Crystal, Symmetry, Case, Method, Result, experimental value
D8₈ Mn5Si3, -, -, r²SCAN+rVV10, K0 148 GPa, -
Nb2GaC MAX phase, "P63/mmc, no. 194", "(10-10) surface plane, slab: large", r2SCAN meta-GGA, r²SCAN ΔE_ads(F) -1.875 eV, -
Nb5Te4, "I4/m, no. 87", -, DFT (PBEsol), mass per unit volume 8.45 g cm⁻³; energy relative to the most stable decomposition products -5 meV/atom; total DOS at the Fermi energy 0.59 per eV per atom, -
Ge3Sb2O9, "P63/m, no. 176", -, HSE06 hybrid DFT, theoretical VBM–CBM gap 4.65 eV, -
Cu2HgSnSe2S2, "C2, no. 5", -, r2SCAN meta-GGA, formation energy of the most stable exchange antisite pair 0.18 eV, -
orthorhombic W2C, -, -, DFT (PBEsol), mass per unit volume 17.09 g cm⁻³; energy relative to the most stable decomposition products 66 meV/atom; total DOS at the Fermi energy 0.47 per eV per atom, W2C (hexagonal): density 17.2 g/cm³ (theoretical density)
CaPtF6, "R-3, no. 148", "gap: HSE06, wavelength: 589, thickness: 500", "r²SCAN with independent particles and HSE06's gap, at long wavelengths", static refractive index in the independent-particle approximation 1.58; long-wavelength birefringence in the independent-particle approximation 0.019, -
Sr2Bi2Se5, "Pnma, no. 62", -, HSE06 hybrid DFT, theoretical VBM–CBM gap 1.36 eV, -
Gd4Ni3C5, "C2/m, no. 12", -, r2SCAN meta-GGA, formation energy from the elements -0.36 eV per atom, -
Sr4As3, "Pbam, no. 55", -, r²SCAN+rVV10, mass per unit volume 4.50 g cm⁻³; energy relative to the most stable decomposition products -7 meV/atom; cohesive energy per atom 3.79 eV per atom, -
NaLuTe2, "R-3m, no. 166", -, HSE06 hybrid DFT, theoretical lowest direct bandgap 3.22 eV, -
KLaP2S6, "P21/c, no. 14", -, HSE06 hybrid DFT, theoretical VBM–CBM gap 3.94 eV, -
Y3GeS2, Immm, -, r2SCAN meta-GGA, volume per atom 22.7 Å³ per atom, -
AgV2S4, P3m1, -, r²SCAN+rVV10, interlayer sliding barrier 2.60 meV Å⁻²; interlayer sliding barrier (at the harder gap if there are two) 2.60 meV Å⁻², -
LiTa2N3, P63/mcm, neutral N vacancy, r2SCAN meta-GGA, change in net magnetic moment per vacancy 0.00 μB, -
Ni4Pt5, "I4/mmm, no. 139", (301) surface plane, r2SCAN meta-GGA, workfunction 5.13 eV, -